Calculated properties

formula & system & functional & remark & ETS − E_min, with min the local minimum just before the transition state [eV] & ETS − E(local minimum just after the TS) [eV] \\
\hline
Ru(0001) surface reaction cyclo[CH(O)CH2CH2CHCHCH2CH2CH]* → 1,5-cyclooctadiene* + O* & cod: 1,5-cyclooctadiene & non-spin-polarized r²SCAN+rVV10//rev-vdW-DF2 & the same calculation in rev-vdW-DF2 missed its lab check; these minima needn't be the lowest & 0.440 & 1.569 \\
AlCl4* → AlCl3* + Cl* on RhAl(110) & - & non-spin-polarized r²SCAN+rVV10//rev-vdW-DF2 & the same calculation in rev-vdW-DF2 missed its lab check; these minima needn't be the lowest & 0.545 & 0.740 \\
reaction Ta(HN(CH3)2)(NH2)* → Ta(NH2)* + HN(CH3)2* on ε-TaN(10-11) & - & non-spin-polarized r²SCAN+rVV10//rev-vdW-DF2 & the same calculation in rev-vdW-DF2 missed its lab check; these minima needn't be the lowest & 1.036 & 0.079 \\
CH3CH(CH3)O* → CH3CHCH3* + O* on Al3Ti(110) & - & non-spin-polarized r²SCAN+rVV10//rev-vdW-DF2 in VASP & the same calculation in rev-vdW-DF2 missed its lab check; these minima needn't be the lowest & 0.822 & 0.061 \\